Computed values

Formula  Symmetry  Case  Method  Result
ordered ScSe0.8S0.2  Immm, orthorhombic  -  PBEsol  Debye temperature from elastic constants 377.0 K
La3ZnIn2  P-3m1  (11-20) surface, 8.1 Å film  LDA  density of states within about 0.2 eV of the Fermi energy 1.140 states/eV per atom